Simulation summary

| Formula | Symmetry | Method | Remark | Result |
|---|---|---|---|---|
| CoNi₄Cu₁₁ | #123 | DFT (r2SCAN) | the magnetic order is undecided | largest atomic moment 2.00 μB; magnetisation 0.00 T; size of the spin polarisation at Fermi level 0.00 %; lead of parallel spins over the best other order -1 meV per magnetic atom |
| Na₇AgSi₄O₁₂ | #1 | DFT (r2SCAN) | - | energy of formation -2.43 eV/atom |
| MgReCN | P63mc | DD-RSH-CAM with spin-orbit coupling | - | calculated excess of the least direct gap over the band gap by DD-RSH-CAM 1.53 eV |
| PbS2 | I4/mcm | r2SCAN+rVV10 | - | elongation of the equilibrium shape 1; flatness of the equilibrium shape 1.21; share of the equilibrium shape on its main form of face 66 %; mean surface energy of the equilibrium shape 0.45 J/m²; formation energy of a 5 nm particle -0.336 eV per atom; sphericity of the equilibrium shape 0.93 |